Computed values

* amorphous 2:1:3 indium-gallium-zinc oxide, In atom (bonded to 6 O at 2.08 to 2.33 Å), melt-quench model no. 5, without defects: HSE06 on r2SCAN geometries (remark: such values missed their lab check, which had only other elements; a learned potential made the glass) ¹¹⁵In C_Q 117 MHz
* amorphous In-Ga-Zn oxide (In:Ga:Zn = 1:4:1), O atom (bonded to 2 In and 2 Ga; to 1 In and 2 Ga without the defect; 2.80 Å from the defect) at an O vacancy holding one H (charge +1; as H on metal; the missing O was bonded to 1 In and 2 Ga; nearest metals Ga at 2.1 Å, In at 2.5 Å, Ga at 2.6 Å, Ga at 3.2 Å and Ga at 3.4 Å): LAK on r2SCAN geometries (remark: such values missed their lab check; a learned potential made the glass) ¹⁷O quadrupole coupling C_Q (eQV_zz/h) 2.09 MHz
* an antiparallel bilayer of MoGe2N4 in AbBcBbA CbBaBbC stacking, sites lettered from the bottom, anions in capitals: r2SCAN+rVV10 (remark: not checked against measurements) VBM relative to the vacuum level above (at 0.03 of the way from Γ to K) -5.518 eV, layer-projected weight of the valence band maximum (VBM) on layer 1 from the bottom 50 %, layer-projected weight of the valence band maximum (VBM) on layer 2 from the bottom 50 %, energy of the conduction band bottom at K with the top-side vacuum level set to zero -4.496 eV, layer-projected weight of the conduction band minimum (CBM) on layer 1 from the bottom 50 %, layer-projected weight of the conduction band minimum (CBM) on layer 2 from the bottom 50 %
* CaF2 [Fm-3m, #225], lanthanum hopping between interstitial positions, path: the lowest for long-range travel, charge +3: hybrid DFT (HSE06) (remark: not checked against measurements) diffusion barrier 3.02 eV, migration volume ΔVm = ∂Em/∂P 19.2 Å³, biaxial strain sensitivity of the activation energy for migration, (001) plane, tension positive, signed minimum over orientations -193 meV/%, dE_m/dε for in-plane biaxial strain, (001) plane (ε > 0 in tension, max. over orientations) -119 meV/%, smallest signed change in migration barrier per unit tensile strain over all orientations, uniaxial stress along [110] -59 meV/%, max. dE_m/dε over orientations (uniaxial stress ∥ [110], tensile ε > 0) -13 meV/%